Computed values

Task: estimate the PET-OMAD-S (machine-learned potential) result for rhombohedral MoRh (R-3m) (biaxially strained by +2% in the (0001) plane) (remark: without LO-TO splitting).
Answer: top zone-centre optical mode 185 cm^-1

Q: What does PET-OMAD-S (machine-learned potential) give for trigonal ZrWNbC3 (P3m1) (remark: without LO-TO splitting)?
A: The top zone-centre optical mode is 678 cm^-1.